First-principles data

* CuZnInSe3 in Cm: HSE06 hybrid DFT calculated direct gap E_g,dir 0.987 eV
* Ni2Co4Nb5Ti in Imm2: r2SCAN meta-GGA calculated electronic band gap 0.00 eV
* Zr5TaSi4 in P4/m: mBEEF (remark: doubtful: it includes the strain energy of another functional's geometry) ΔH_f -0.83 eV per atom
* BaVNiP2 in I-4m2, -2% biaxial strain in the (001) plane: DFT (PBEsol) density of states within about 0.2 eV of the Fermi energy 0.538 states/eV per atom, spin polarization around the Fermi energy 47.96 %, maximum site-projected spin moment 0.898 μB, E_MAE (easy axis > 0) -0.004 meV/atom, magnetocrystalline anisotropy energy density (positive for an easy axis) -0.035 MJ/m³, M_orb for the most magnetic atomic species -0.003 μB
* SnGe11 in C222, under biaxial strain of -1% in the (010) plane: GFN1-xTB (tight binding) cell volume per atom 24.6 A^3/atom
* C2H6Cd in P21/c: rVV10 electron effective mass 0.76 m_e
* SnAg4Sb in P4mm: HSE06 hybrid DFT lowest optical phonon frequency at Γ (imaginary shown as negative) 45.31 cm⁻¹
* NiCs2BrCl5 in I4mm: DFT (PBEsol) (remark: without LO-TO splitting) highest Γ-point phonon frequency 356 cm⁻¹